First-principles data

Task: estimate the GLLB-SC result for a nanosheet of HfSn$_2$S$_6$ in C2/m (2L).
Answer: computed min. direct gap 2.444 eV

Q: What does r2SCAN+rVV10 give for 3R-indium monoselenide?
A: The computed min. direct gap is 0.677 eV.
In experiments on it, the smallest direct gap is 1.35 eV (rhombohedral).